[PBEsol on HSE06 geometries] MgO [Fm-3m], Rh on Mg's site, charge 0, spin 1/2, about D4h symmetry, nucleus: Mg with 6 O at 2.09 to 2.13 Å, 2.98 Å from the atom with the most spin, mean of 8 alike (remark: the isotropic part lacks core polarization): isotropic part of the ²⁵Mg hyperfine tensor = 0.45 MHz, axial component b of the ²⁵Mg hyperfine tensor (A∥ = A_iso + 2b) = -0.14 MHz